[HSE06] MnPtSeS₃ (space group Pm) (remark: not the ground state; doubtful: it includes the strain energy of another functional's geometry): energy of mixing from MnPtSe4 and MnPtS4 in the P2/m structure = 4.638 meV/atom
[LDA (VWN)+U] MnPtSe₂S₂ (space group P2/m) (remark: not the ground state; doubtful: it includes the strain energy of another functional's geometry): energy of mixing from MnPtSe4 and MnPtS4 in the P2/m structure = 13.86 meV/atom